According to r2SCAN+rVV10, a top Al atom (originally bonded to 6 F) carrying 3 C2H5 (the surface has 3 F fewer) on α-AlF3(01-12) at its sixfold site (1.92 nm² cell) (remark: a state may be metastable) has an atoms-in-molecules (AIM) Bader charge of Al of 2.40 e, a total Bader charge of the ligands of -2.21 e, an outward movement of the Al atom of 2.26 Å, a length of the shortest bond between Al and a surface atom of 1.85 Å and a number of remaining Al–surface bonds of 1.